Simulation summary

Compound & Symmetry & System & Method & Remark & Result \\
\hline
Y$_2$MgSe$_4$ & P2/m, monoclinic & - & HSE06 & - & calculated smallest direct band-gap energy E$_g$,dir 1.88 eV \\
CaZn(SeCN)$_4$ & P1, triclinic & - & r²SCAN & - & volume per atom 24.3 Å³ per atom \\
BaPtSi & P6$_3$/mmc, hexagonal & - & r²SCAN & - & volume per atom 25.5 Å³ per atom \\
ThIBr & P63/mmc & - & rev-vdW-DF2 & - & volume per atom 32.9 Å³ per atom \\
BaCu2Ga & R-3m & - & PBEsol & - & Allen–Dynes logarithmic average frequency 8.3 meV; London penetration depth λ$_L$ in the clean limit 48 nm; superconducting coherence length in the clean limit 606 nm; superconducting gap variation over the Fermi surface 58 %; product λ⟨ω²⟩ of EPC constant and mean square phonon frequency 62 meV² \\
rhombohedral GaF$_3$ & - & gap: HSE06, wavelength: 589, thickness: 500 & r2SCAN with independent particles and HSE06's gap, at 589 nm & - & refractive index n at 589 nm (below the direct band gap) 1.46; birefringence at 589 nm (if below the direct band gap) 0.001 \\
Ta$_4$GeP & P4/mcc, tetragonal & - & r²SCAN & - & total magnetic moment per atom 0.00 μB per atom \\
Rb$_2$ZnSn & Cmcm, orthorhombic & - & HSE06 & - & calculated band gap 0.78 eV \\
Li$_3$AlF$_6$ & R$\bar{3}$, rhombohedral & - & PBEsol & without LO-TO splitting & highest phonon wavenumber at q = 0 (without LO–TO splitting) 580 cm-1 \\
Na$_2$Au & I4/mmm, tetragonal & - & PBE & - & total magnetic moment per atom 0.00 μB per atom \\
CaCd$_2$Sb$_2$ & P$\bar{3}$m1, trigonal & temperature: 600 & self-consistent phonons (a learned potential corrected by r2SCAN, on DFT's structure as the potential relaxed it when warm) & - & minimum T with no imaginary phonon modes (SCPH + r²SCAN-corrected MLIP) 0.0 K \\
PdSi$_2$As$_2$ & P2$_1$/c, monoclinic & - & PBEsol & - & ΔE$_f$ -0.15 eV per atom \\
SrAgAu$_4$ & F$\bar{4}$3m, cubic & - & r²SCAN & - & crystallographic density D$_x$ 13.21 g/cm^3; energy relative to competing phases 21 meV/atom; energy of cohesion 3.50 eV per atom; density of states at the Fermi level 0.32 per eV per atom \\
Zr$_3$ZnC & Pm$\bar{3}$m, cubic & - & PBEsol & - & crystallographic density D$_x$ 6.53 g/cm^3; density of states at the Fermi level 0.48 per eV per atom \\
ScGeSb & P4/nmm, tetragonal & - & r²SCAN & - & crystallographic density D$_x$ 6.18 g/cm^3; energy of cohesion 4.02 eV per atom; density of states at the Fermi level 0.577 per eV per atom \\
half-Heusler ScAuSn & - & temperature: 300, carriers: electrons, doping: 19 & r²SCAN & - & longitudinal modulus used as AMSET input 169 GPa \\
TlBi(IO$_3$)$_4$ & Cc, monoclinic & - & r2SCAN+rVV10 & - & crystallographic density D$_x$ 6.39 g/cm^3; energy relative to competing phases 13 meV/atom; energy of cohesion 3.08 eV per atom \\
KZnScTe$_3$ & Cmmm, orthorhombic & - & r²SCAN & - & total magnetic moment per atom 0.00 μB per atom \\
LaGe & Cmcm, orthorhombic & - & r2SCAN+rVV10 & - & crystallographic density D$_x$ 6.58 g/cm^3; energy relative to competing phases 16 meV/atom; density of states at the Fermi level 0.65 per eV per atom \\
NaTaO$_3$ & R3c, rhombohedral & - & r2SCAN+rVV10 & without LO-TO splitting & highest phonon wavenumber at q = 0 (without LO–TO splitting) 959 cm-1 \\
KSn$_3$SbTe$_5$ & R3m, rhombohedral & - & r²SCAN & - & crystallographic density D$_x$ 5.63 g/cm^3; energy relative to competing phases -3 meV/atom; energy of cohesion 2.86 eV per atom \\
K$_2$LiNbO$_4$ & Amm2, orthorhombic & - & r²SCAN & - & maximum electromechanical coupling coefficient k_t² 45.0 %; largest d$_{33}$ over all crystal orientations 62.9 pC/N; highest longitudinal piezoelectric stress constant 3.61 C/m²; max. clamped-film piezoelectric constant e31,f 2.78 C/m²; maximum piezoelectric voltage constant g$_{33}$ 143.1 mV m/N; (e$_{31}$,f²/ε)_max 18.4 GPa \\
Cs$_2$Na$_2$BaSb$_2$ & R$\bar{3}$m, rhombohedral & - & r2SCAN+rVV10 & - & total magnetic moment per atom 0.00 μB per atom \\
NaInO2 & R-3m & temperature: 300 & Boltzmann equation in PET-MAD (on a structure that the potential relaxed and DFT didn't) & - & average κ$_L$ at room temperature (MLIP, BTE) 11.00 W/(m K); κ$_L$ along the highest-κ$_L$ direction (BTE, MLIP, 300 K) 13.90 W/(m K); lowest directional lattice thermal conductivity at room temperature from the Boltzmann transport equation with a machine-learning interatomic potential 5.30 W/(m K); lattice thermal conductivity anisotropy ratio κ$_{max}$/κ$_{min}$ at room temperature (BTE, machine-learned potential) 2.63; average isotopically pure lattice thermal conductivity at room temperature (BTE, machine-learning potential) 11.10 W/(m K); MLIP-BTE average phonon linewidth normalized by frequency at room temperature 2.4 % \\